{"compound": "α-cristobalite SiO2(101) with a single-silanol density of 4.9 nm⁻²", "system": "band of the skeletal bend at C bonded to three C and N (mixed with the skeletal bend at Mo bonded to three N and O; rock of CH3 bonded to C; one mode per cell) at the reacting site after the step O-H* + Mo(NtBu)2(NMe2)2 → O-Mo(NtBu)2(NMe2)* + HNMe2, supercell cross-section 1.6 nm²", "method": "PBEsol", "remark": "not checked against measurements; the product may have lower forms", "infrared intensity (per cell, field normal to the surface) [km/mol]": 1.0}